Calculated properties

## bismuth indium sulfide Bi3InS6 (Cmc21, orthorhombic)
HSEsol results
calculated Eg (direct): 2.208 eV

## hafnium zirconium vanadium germanide HfZrV6Ge4 (Amm2, orthorhombic), -1.2% equibiaxial strain in (001)
hybrid DFT (HSE06) results
strain energy: 4.521 meV atom⁻¹
average of the two in-plane principal stresses (tension taken as positive): -4.067 GPa

## Hf2TiSiO8 (Cmm2)
DFT (r2SCAN) results
remark: doubtful
electron effective mass m*: 1.71 m_0

## titanium platinum germanide TiPtGe (P-43m, cubic)
WC results
remark: doubtful: it includes the strain energy of another functional's geometry
E_f: -0.55 eV atom⁻¹

## pyrochlore yttrium ruthenate, -1% uniaxial strain parallel to [001]
DFT (r2SCAN) results
net magnetic moment μ: 0.36 μ_B/atom

## Li-Ag compound LiAg2 (Fd-3m, cubic)
SevenNet-0 (machine-learned potential) results
lowest zone-center optical phonon frequency (negative if imaginary): -31.16 cm-1

## Ti-Rh-Pd compound Ti6RhPd (Pm-3, cubic), lattice fixed to that of V6RhPd
MACE-MPA-0 (machine-learned potential) results
bulk modulus K: 228 GPa

## cobalt(III) bromide (CoBr3) (C2/m, monoclinic)
r²SCAN+rVV10 results
theoretical density: 5.141 g cm⁻³
average nearest-neighbor distance: 2.389 Å
cell length a: 6.101 Å
length of lattice vector b: 10.56 Å
c-axis lattice parameter: 6.282 Å
angle β between the conventional lattice vectors a and c: 107.6 deg